[r²SCAN] cristobalite-like boron phosphate, biaxial ε∥ = +1.5%, (001) plane (remark: doubtful): longest distance from O to its first shell of neighbours = 1.528 Å